| Formula | Symmetry | Theory | Remark | Result |
|---|---|---|---|---|
| HoGaO3 | Pnma | an optimally tuned hybrid (PBE-based) | 4f levels left out | theoretical band gap indirectness (E_dir − Eg) from the optimally tuned hybrid 0.00 eV; tuned percentage of short-range HF exchange 26.4 %; ⟨r²⟩ − ⟨r⟩² of the Wannier function used for tuning 1.18 Å² |
| Ag2MgSiS4 | Pc | an optimally tuned hybrid (PBE-based, with a spin-orbit correction) | - | theoretical band gap indirectness (E_dir − Eg) from the optimally tuned hybrid 0.11 eV |
| Mg2ZnAs2 | P3m1 | an optimally tuned hybrid (PBE-based, with a spin-orbit correction) | - | theoretical band gap indirectness (E_dir − Eg) from the optimally tuned hybrid 0.33 eV |
| SrUO4 | Pbcm | an optimally tuned hybrid (PBE-based, with a spin-orbit correction) | - | theoretical band gap indirectness (E_dir − Eg) from the optimally tuned hybrid 0.00 eV |
| pyrite-type CdSe2 | - | an optimally tuned hybrid (PBE-based, with a spin-orbit correction) | - | theoretical band gap indirectness (E_dir − Eg) from the optimally tuned hybrid 0.22 eV |
| MgBeSi2P4 | I-42m | an optimally tuned hybrid (PBE-based) | - | theoretical band gap indirectness (E_dir − Eg) from the optimally tuned hybrid 0.00 eV; tuned percentage of short-range HF exchange 23.9 %; ⟨r²⟩ − ⟨r⟩² of the Wannier function used for tuning 2.86 Å² |
| SnGeO4 | I41md | an optimally tuned hybrid (PBE-based, with a spin-orbit correction) | - | theoretical band gap indirectness (E_dir − Eg) from the optimally tuned hybrid 0.00 eV |
| Li3CuO2 | Ibam | an optimally tuned hybrid (PBE-based, with a spin-orbit correction) | - | theoretical band gap indirectness (E_dir − Eg) from the optimally tuned hybrid 0.00 eV |
| B-Ta2O5 | C2/c | an optimally tuned hybrid (PBE-based, with a spin-orbit correction) | - | theoretical band gap indirectness (E_dir − Eg) from the optimally tuned hybrid 0.20 eV |
| Ag2HgSiTe2S2 | C2 | an optimally tuned hybrid (PBE-based, with a spin-orbit correction) | - | theoretical band gap indirectness (E_dir − Eg) from the optimally tuned hybrid 0.03 eV |
| InSbSe | Pbam | an optimally tuned hybrid (PBE-based, with a spin-orbit correction) | - | theoretical band gap indirectness (E_dir − Eg) from the optimally tuned hybrid 0.00 eV |
| KCuTe | P63/mmc | an optimally tuned hybrid (PBE-based, with a spin-orbit correction) | - | theoretical band gap indirectness (E_dir − Eg) from the optimally tuned hybrid 0.00 eV |